Calculated properties

O vacancy near the interface of amorphous Al2O3 on monolayer MoS2, 6.2 Å into the amorphous Al2O3 from interface 1, total charge 0, reaction: the O vacancy + H2 → 2 H on its cations by HSE06+D3(BJ) (remark: one path at one site in one model; may include a change elsewhere in the stack; not checked against measurements) -> IS energy referenced to the separated reactants, neutral site and gas-phase H2 0.59 eV, FS energy referenced to the separated reactants, neutral site and gas-phase H2 -2.16 eV
elemental ruthenium (P6_3/mmc), pair of substitutional aluminum (replacing ruthenium) and interstitial oxygen atoms, 96-site supercell, pair distance 1.72 Å, no shared host neighbors, O coordinated to 3 Ru by r2SCAN -> change in total relaxation volume on association of the two defects -2.1 Å^3, max. displacement of a matrix atom 0.18 Å, Al Bader charge 2.13 e, shortest Al-Ru interatomic distance 2.44 Å, Al off-site displacement 0.39 Å, O Bader charge -1.18 e
clean Cu(111), C atom (bonded to 2 H and C, and to 3 Cu of the surface) of intact adsorbed C2H5, coverage = 1.14/nm2 by r²SCAN ΔSCF on r²SCAN+rVV10 geometries -> C 1s binding energy (referenced to the Fermi level, calibrated to one measured line) 283.67 eV
reaction SiHCl3* → SiHCl2* + Cl* on Si-terminated PtSi(011) (axes b < a < c) precovered with 3.8 CH3 per nm², cell cross-section 1.58 nm^2 by harmonic transition-state theory on RPBE//rev-vdW-DF2 (remark: the saddle is mainly another motion than the bond's breaking; the reactant is unbound in this method, so this means little) -> log10 of the forward rate constant in s⁻¹ at 200 °C 3.9, log10 of the forward rate constant in s⁻¹ at 300 °C 5.3, log10 of the forward rate constant in s⁻¹ at 400 °C 6.3
metathesis reaction B(CH3)3 + GeH4 → BH(CH3)2 + GeH3CH3 in the gas phase by PW6B95-D3(BJ)//ωB97X-D3(BJ) (remark: not checked against measurements) -> ΔrH(298 K) 23.8 kJ/mol
reaction [Sb(OH)3] + H4SiO4 ⇌ [Sb(H3SiO4)(OH)2] + H2O in aqueous solution, ligand, in any protonation state: silicate by ωB97M-V/SMD//B3LYP-D4 with 12 explicit outer waters (remark: not checked against measurements, and ωB97M-V/SMD's mean absolute error on binding constants is 2.5 log units) -> decimal logarithm of the equilibrium constant K at 25 °C 1.7, ΔrG° at 25 °C -9.5 kJ/mol
one adsorbed Cl atom on the bare (110) surface of InAs by r²SCAN+rVV10 -> shortest distance to an In atom at the most stable adsorption site 2.40 Å, zad − z_top(clean) at the lowest-energy site 1.37 Å, Bader charge at the lowest-energy site -0.65 e, abs(ms) of the adatom from Hirshfeld partitioning, lowest-energy adsorption site 0.02 μ_B
rutile TiO2 with 1 Ga for Ti and 1 interstitial Li in 16 formula units, lowest arrangement found, stress-free, space group Cm, the ideal rutile cell's axes a ≤ b by PBEsol (remark: the same calculation in r2SCAN+rVV10 missed its lab check; the rutile cell can't hold a distortion that may lower it; undoped rutile TiO2 comes out much too soft) -> a-axis soft-mode frequency 97 cm-1, soft-mode frequency (E ∥ b) 77 cm-1, soft-mode frequency ωs in the c direction 87 cm-1, soft-mode share of the a-axis lattice permittivity 0.15, b-axis soft-mode contribution normalized to the b-axis ionic dielectric constant 0.22, proportion of the ionic dielectric response along c arising from the soft phonon 0.24
intermediate of the gas-phase reaction Ru(C2H5)Cp(CO)2 + Si(OH)(CH3)(OSiH3)2 → Ru(OSi(CH3)(OSiH3)2)Cp(CO)2 + C2H6, singlet, in which the incoming O or N is bound to a CO's carbon, off the path; second reactant: a molecular model of a silanol beside a methyl; surface modeled: a low-k organosilicate by PW6B95-D3(BJ)//ωB97X-D3(BJ) (remark: not checked against measurements) -> ΔH_298 with respect to the isolated reactants 41.4 kJ/mol
amorphous InZnO_x (In/Zn = 1/2), O atom (neighbours Zn at 1.96 Å (which has 4 O), Zn at 2.03 Å (4 O), Zn at 2.05 Å (4 O), Zn at 2.24 Å (5 O)), defect-free, melt-quenched sample 2, broadened by 1 eV, energy scale aligned to the experimental peak of ZnO by r²SCAN with half a core hole (remark: not checked against measurements; a learned potential made the glass) -> O K-edge absorption intensity at the top of peak 1 of 2 (as a cross section) 1.24 Mb, maximum cross-section σ_max of O K-edge absorption peak 2 of 2 0.88 Mb
amorphous SiO2 with 4.1 Si-CH3 per nm², C atom (in a molecule with no bond to the surface; bonded to 3 H and C; 1.5 Å above the adsorbate-free surface's top heavy atom) of intact adsorbed (3-aminopropyl)triethoxysilane, coverage 0.69 per nm² by PBEsol ΔSCF on r²SCAN+rVV10 geometries (remark: not checked against measurements; one small patch, and a learned potential made the glass) -> core-level C 1s binding-energy shift (relative to C bonded to 3 H and C in gaseous APTES) -0.76 eV
the reaction HCOOH* → HCO* + OH* on Mo(110) precovered with 7.1 CO per nm², 1.12 nm² cell by rev-vdW-DF2 -> r(C···O) of the scissile bond in the transition structure 1.91 Å, rigid-slab imaginary frequency at the first-order saddle point, given as a positive number 281 cm-1, net Bader charge of the adsorbate at the transition state -0.92 e, ZPE correction to the forward barrier -0.07 eV
SiMe3(NMe2) adsorbed on bare Ni(100), coverage 1.04 per nm², intact by rev-vdW-DF2 -> shortest N_ads–Ni_surf bond distance 2.15 Å
(100) surface of Si0.5Ge0.5, reconstructed p(2×2) with buckled dimers and initially bare, after adsorbing 3.3 O per square nanometre, reaction H2O(g) → O(surface) + H2(g), 1.23 nm^2 surface supercell by HSE06//r²SCAN+rVV10 (remark: r2SCAN+rVV10 missed its lab check on metals; a rebuilt layer, which a real surface needn't reach; one random arrangement of the alloy) -> coverage-averaged reaction energy, 0 → this coverage -1.19 eV
Hf on Si's site near the interface of SiO2 on Si(001) (model 3), 1.7 Å into the amorphous SiO2 from interface 2, at a site bonded to 4 O by HISS (remark: one site in one model; shallow levels aren't counted) -> defect charge stable across the Si bandgap 0.00 e
gas-phase protolysis Pt(CH3)3Cp + CH3CH2OH → Pt(CH3CH2O)(CH3)2Cp + CH4 by ωB97X-D3(BJ) -> Pt–C interatomic distance for the bond that reacts in the first reactant 2.05 Å, Pt–C Mayer bond order in the first reactant (reacting bond) 0.94, Hirshfeld charge q_Pt in reactant 1 0.49 e, H–O bond length (reacting bond, second reactant) 0.96 Å, H–O Mayer bond order in the second reactant (reacting bond) 0.98